Calculated properties

* indium nitride (P6$_3$mc), 1/6⟨20-23⟩ partial dislocation, Burgers vector b = 1/6⟨2-203⟩, dislocation line ∥ ⟨11-20⟩, stacking fault plane (0001), most stable core found, periodic dipole array, core–core distance 15 Å: r2SCAN (remark: not checked against measurements; the cell has little or no gap, so it may not be converged) θ$_{min}$ at the N core 93 °, θ$_{max}$ at the N core 133 °